normal Ge–Ge bond with one extra F near the interface of Ge(001) with nitrided GeO₂, 1.1 Å deep in Ge, measured from interface 2
functional: HSE06 hybrid DFT
remark: one site in one model; one charge is only metastable; the passivant doesn't stay bonded at the defect; this method missed its lab check
defect level (0/-1) above E_V of germanium: -0.04 eV